DFT results

* AlN, Pd_Al center, charge q = 0, 2S = 3: DFT (r2SCAN) off-center displacement of Pd 0.00 angstrom